With MACE-MPA-0 (machine-learned potential), we obtain for Mn2Te3 [P63/mcm] a formation energy of -0.23 eV/atom. Calculations on MnFe2Ni (100) [I4/mmm] (3.5 Å film) with BEEF-vdW yield a magnetic moment of 2.58 μB/atom. With HISS, we obtain for Y6MnSn2 [P-62m] a density of states within about 0.2 eV of the Fermi level of 0.412 states/eV per atom, a spin polarisation near the Fermi level of -69.78 % and a largest spin moment on one atom of 4.553 μB. With r2SCAN, we obtain for a Na_{Sr} center in Ruddlesden-Popper strontium orthotitanate (1 in 10) a net spin moment of the cell of 1 μB and a largest spin moment on one atom of 0.118 μB. With AM05, we obtain for CoNiSi4 [Pmmn] a density of states within about 0.4 eV of the Fermi level of 0.199 states/eV per atom. Calculations on a neutral v_{In} center (site 3 of 3) in In5S7 [C2/m] (36-atom cell) with PBEsol yield a density of states within about 0.4 eV of the Fermi level of 0.093 states/eV per atom. Calculations on Pt4Pd3Ni [C2/m] with PBEsol yield a density of states within about 0.4 eV of the Fermi level of 1.533 states/eV per atom, a spin polarisation near the Fermi level of -15.93 % and a largest spin moment on one atom of 0.739 μB. Calculations on NbCoTe2 [Cmce] with HISS yield a theoretical band gap of 0.00 eV. Calculations on LaAuO (101) [P4/nmm] (14.1 Å film) with HSE12s yield a theoretical band gap of 0.71 eV. Calculations on K2CdSnS4 (001) [I-42m] (13.4 Å film) with optB88-vdW yield an ionization potential of 5.97 eV. With SevenNet-0 (machine-learned potential), we obtain for Co2Pt2Cu [Imm2] a lowest optical phonon at the zone centre (negative if imaginary) of 45.87 cm⁻¹. Calculations on Sn substituting for Mn (site 1 of 2) in CoMn2TiO6 [R3] (1 in 8) with N12 yield a net spin moment of the cell of 15 μB and a largest spin moment on one atom of 3.213 μB. Calculations on Cs2CdGeTe4 (100) [I-42m] (13.5 Å film) with r2SCAN yield an ionization potential of 5.29 eV. With HSE06, we obtain for a Ti_{Hf} center in MgHf2Ga9 [P4/mmm] (1 in 8) (remark: doubtful: it includes the strain energy of another functional's geometry) a substitution energy of 0.29 eV. Calculations on Y2NiF8 [C2/m] with HSE06 (remark: doubtful: two programs disagree under PBEsol) yield a theoretical band gap of 6.25 eV. Calculations on a W_{Hf} center in ordered Hf0.5Zr0.5V2 [F-43m] (1 in 4) with rev-vdW-DF2 yield a substitution energy of 0.03 eV. Calculations on a neutral N_{i} center in Rh2NiAl [P4/mmm] (32-atom cell) with PBEsol yield a density of states within about 0.4 eV of the Fermi level of 0.895 states/eV per atom. Calculations on a neutral Zr_{V} center in VZrCN [R-3m] (32-atom cell, from the pure elements) with HSE06 (remark: doubtful: it includes the strain energy of another functional's geometry) yield a formation energy of -2.26 eV. With PBEsol, we obtain for the (001) surface of Pd3AsSe [C2/m] (19.2 Å film) a surface energy of 0.58 J/m2. With rev-vdW-DF2, we obtain for a Ta_{Cd} center in stannite-type Cu2CdSiTe4 (20% Ta) a theoretical widest gap near the Fermi level of 0.252 eV and a theoretical gap between filled and empty levels of 0.000 eV. Calculations on an atomically thin sheet of GeBiTe3 [P-31m] (3 layers) with r2SCAN+D3(BJ)-ATM yield a cleavage energy of 0.24 J/m2. Calculations on a neutral v_{Zn} center (site 2 of 5) in MgZn5S3Te3 [P3m1] (36-atom cell) with r2SCAN (remark: doubtful) yield a net spin moment of the cell of 0.313 μB and a largest spin moment on one atom of 0.057 μB. Calculations on a Mg_{Ag} center in RbAgHgSe2 [C2/m] (1 in 6) with LDA (remark: doubtful: it includes the strain energy of another functional's geometry) yield a substitution energy of -1.48 eV. Calculations on ordered Sr0.25Ca0.75Ag2Al2 [I4mm] with HSE06 yield a volume of 21.3 Å³/atom.